First-principles data

The reaction Mg* + 2 Cl* + HI(g) → Mg vacancy + MgClI(g) + HCl(g) at a top Mg atom (originally bonded to 5 Cl) on MgCl2(10-14) facet (1.56 nm² slab cell) was studied in rev-vdW-DF2//r2SCAN+rVV10 (remark: r2SCAN+rVV10 missed its lab check on which materials etch), where its ΔE_overall per atom removed equals 3.02 eV.
Within rev-vdW-DF2//r2SCAN+rVV10, the reaction Ga* + 3 F* + HCl(g) → Ga vacancy + GaF2Cl(g) + HF(g) at a top Ga atom (originally bonded to 6 F) on sixfold-coordinated site on GaF3(01-12) (2.01 nm² slab cell) (remark: r2SCAN+rVV10 missed its lab check on which materials etch) is found to have a ΔE_overall per atom removed of 3.22 eV.
Within HSE06-D3(BJ)//r2SCAN+rVV10, the reaction Zr* + 4 F* + CO(g) → Zr vacancy + ZrF4(CO)(g) at a top Zr atom (originally bonded to already come out onto the surface, 6.4 Å from its site, and has 6 F) on F-covered monoclinic ZrO2(-111), 18.0 F atoms/nm² (rebuilt surface, 1.33 nm² simulation cell) (remark: not checked against measurements; the surface has many rebuilt forms, and lower ones may exist; the surface is metastable, as it has a lower form) is found to have a ΔE_overall per atom removed of 2.16 eV.
Within HSE06-D3(BJ)//r2SCAN+rVV10, the reaction Cu* + 2 Cl* + 2 CH3CN(g) → Cu vacancy + CuCl2(CH3CN)2(g) at a top Cu atom (originally bonded to 4 Cl) on CuCl2(001) facet (1.67 nm² slab cell) (remark: not checked against measurements; a lower magnetic state may exist; its electronic state is in doubt) is found to have a ΔE_overall per atom removed of 2.31 eV.
Within HSE06-D3(BJ)//r2SCAN+rVV10, the reaction Ga* + 3 F* + CH4(g) → Ga vacancy + GaF2(CH3)(g) + HF(g) at a top Ga atom (originally bonded to 3 F and 2 O) on F-terminated β-Ga2O3(010) (11.6 F/nm²) (1.37 nm² slab cell) (remark: r2SCAN+rVV10 missed its lab check on which materials etch; the surface is metastable, as it has a lower form) is found to have a ΔE_overall per atom removed of 4.81 eV.
The reaction Al* + 3 F* + Hacac(g) → Al vacancy + AlF2(acac)(g) + HF(g) at a top Al atom (originally bonded to 5 F) on α-AlF3(01-12) at its fivefold site (1.92 nm² cell) was studied in rev-vdW-DF2//r2SCAN+rVV10 (remark: r2SCAN+rVV10 missed its lab check on which materials etch), where its ΔE_overall per atom removed equals 3.72 eV.
The reaction Sc* + 3 F* + 2 Al(CH3)3(g) → Sc vacancy + ScF(CH3)2(g) + 2 AlF(CH3)2(g) at a top Sc atom (originally bonded to 6 F) on sixfold-coordinated site on ScF3(100) (1.62 nm² slab cell) was studied in HSE06-D3(BJ)//r2SCAN+rVV10 (remark: r2SCAN+rVV10 missed its lab check on which materials etch; includes a rearrangement of the surface; the vacancy's form may be peculiar to r2SCAN+rVV10), where its ΔE_overall per atom removed equals 6.13 eV.
Within HSE06-D3(BJ)//r2SCAN+rVV10, the reaction Zn* + 2 F* + 2 SiCl4(g) → Zn vacancy + ZnCl2(g) + 2 SiFCl3(g) at a top Zn atom (originally bonded to 4 F and 1 O) on fluorinated wurtzite ZnO(10-10), with 11.9 F per nm² (1.34 nm² cell) (remark: r2SCAN+rVV10 missed its lab check on which materials etch; the surface is metastable, as it has a lower form) is found to have a ΔE_overall per atom removed of 0.27 eV.
The reaction In* + 3 F* + 3 CH3OH(g) → In vacancy + In(OCH3)3(g) + 3 HF(g) at a top In atom (originally bonded to 6 F) on InF3(01-12) facet (1.17 nm² slab cell) was studied in ωB97M-V//r2SCAN+rVV10 (remark: r2SCAN+rVV10 missed its lab check on which materials etch), where its ΔE_overall per atom removed equals 5.97 eV.
The reaction Al* + 3 F* + 2 CO(g) → Al vacancy + AlF3(CO)2(g) at a top Al atom (originally bonded to 3 O and 3 F) on fluorinated α-Al2O3(0001) with 15.3 F/nm² (1.37 nm² slab cell) was studied in RPBE//r2SCAN+rVV10 (remark: not checked against measurements), where its ΔE_overall per atom removed equals 1.74 eV.
Within ωB97M-V//r2SCAN+rVV10, the reaction Hf* + 4 F* + 2 HCl(g) → HfF2Cl2(g) + 2 HF(g) at the added Hf atom (originally bonded to 6 F) on HfF4(100) with a single extra HfF4 formula unit (1.52 nm² slab cell) (remark: r2SCAN+rVV10 missed its lab check on which materials etch) is found to have a ΔE_overall per atom removed of 2.53 eV.
Within HSE06-D3(BJ)//r2SCAN+rVV10, the reaction Zr* + 4 F* + NH3(g) → Zr vacancy + ZrF4(NH3)(g) at a top Zr atom (originally bonded to 6 F) on β-ZrF4(100) (1.54 nm² cell) (remark: not checked against measurements) is found to have a ΔE_overall per atom removed of 2.10 eV.
The reaction Ti* + 4 F* + 3 Hhfac(g) → Ti vacancy + TiF(hfac)3(g) + 3 HF(g) at a top Ti atom (originally bonded to 4 O and 2 F) on fluorinated anatase TiO2(101), with 10.3 F per nm² (1.16 nm² cell) was studied in rev-vdW-DF2//r2SCAN+rVV10 (remark: r2SCAN+rVV10 missed its lab check on which materials etch; the last uptake includes an O atom's return to its site), where its ΔE_overall per atom removed equals 3.53 eV.
The reaction Hf* + 4 F* + Hhfac(g) → HfF3(hfac)(g) + HF(g) at the added Hf atom (originally bonded to 6 F) on HfF4(100) with a single extra HfF4 formula unit (1.52 nm² slab cell) was studied in rev-vdW-DF2//r2SCAN+rVV10 (remark: r2SCAN+rVV10 missed its lab check on which materials etch), where its ΔE_overall per atom removed equals 1.37 eV.
Within ωB97M-V//r2SCAN+rVV10, the etch reaction MgO(s) + 2 Hhfac(g) → Mg(hfac)2(g) + H2O(g) of periodic bulk crystal of MgO in Fm-3m (remark: only r2SCAN+rVV10 has a lab check's verdict) is found to have a ΔE_overall per atom removed of 0.01 eV.
The reaction Y* + 3 F* + 2 Hacac(g) → Y vacancy + YF(acac)2(g) + 2 HF(g) at a top Y atom (originally bonded to 3 O and 3 F) on fluorinated bixbyite Y2O3(111), with 3.1 F per nm² (1.94 nm² cell) was studied in HSE06-D3(BJ)//r2SCAN+rVV10 (remark: r2SCAN+rVV10 missed its lab check on which materials etch), where its ΔE_overall per atom removed equals 7.28 eV.
Within HSE06-D3(BJ)//r2SCAN+rVV10, the reaction Hf* + 4 Cl* + 3 HI(g) → Hf vacancy + HfClI3(g) + 3 HCl(g) at a top Hf atom (originally bonded to 4 O and 3 Cl) on chlorine-terminated m-HfO2(-111) with a Cl surface density of 9.2 nm⁻² (1.31 nm² slab cell) (remark: r2SCAN+rVV10 missed its lab check on which materials etch; includes the strain of a crowded layer; may include a rearrangement of the surface) is found to have a ΔE_overall per atom removed of 2.13 eV.
The reaction Co* + 2 Hhfac(g) → Co vacancy holding 2 H + Co(hfac)2(g) at a top Co atom (originally bonded to 5 O) on clean CoO(100) surface (1.42 nm² slab cell) was studied in rev-vdW-DF2//r2SCAN+rVV10 (remark: r2SCAN+rVV10 missed its lab check on which materials etch; a structure isn't fully relaxed; another spin state is close in energy; its electronic state is in doubt), where its ΔE_overall per atom removed equals -1.15 eV.
Within rev-vdW-DF2//r2SCAN+rVV10, the reaction Zn* + 2 Cl* + THF(g) → Zn vacancy + ZnCl2(THF)(g) at a top Zn atom (originally bonded to 4 Cl) on δ-ZnCl2(100) (1.82 nm² cell) (remark: not checked against measurements) is found to have a ΔE_overall per atom removed of 1.53 eV.
Within RPBE//r2SCAN+rVV10, the reaction Ca* + 2 Hacac(g) → Ca vacancy holding 2 H + Ca(acac)2(g) at a top Ca atom (originally bonded to 5 O) on clean CaO(100) surface (1.37 nm² slab cell) (remark: r2SCAN+rVV10 missed its lab check on which materials etch) is found to have a ΔE_overall per atom removed of -0.82 eV.
The etch reaction MnCl2(s) + NH3(g) → MnCl2(NH3)(g) of bulk MnCl2 in R-3m was studied in r2SCAN+rVV10, where its ΔE_overall per atom removed equals 1.22 eV.
The reaction Hf* + 4 F* + 2 Ga(NMe2)3(g) → Hf vacancy + HfF2(NMe2)2(g) + 2 GaF(NMe2)2(g) at a top Hf atom (originally bonded to already come out onto the surface, 6.3 Å from its site, and has 6 F) on F-covered monoclinic HfO2(-111), 18.3 F atoms/nm² (rebuilt surface, 1.31 nm² simulation cell) was studied in r2SCAN+rVV10 (remark: this method missed its lab check on which materials etch; the surface has many rebuilt forms, and lower ones may exist; the surface is metastable, as it has a lower form), where its ΔE_overall per atom removed equals 3.64 eV.
The etch reaction NiCl2(s) + pyridine(g) → NiCl2(py)(g) (py = pyridine) of periodic bulk crystal of NiCl2 in R-3m was studied in HSE06-D3(BJ)//r2SCAN+rVV10 (remark: only r2SCAN+rVV10 has a lab check's verdict), where its ΔE_overall per atom removed equals 1.12 eV.
Within HSE06-D3(BJ)//r2SCAN+rVV10, the reaction Y* + 3 F* + H(Me2amd)(g) → Y vacancy + YF2(Me2amd)(g) + HF(g) (Me2amd = N,N'-dimethylacetamidinate) at a top Y atom (originally bonded to 8 F) on YF3(010) facet (1.66 nm² slab cell) (remark: r2SCAN+rVV10 missed its lab check on which materials etch) is found to have a ΔE_overall per atom removed of 5.89 eV.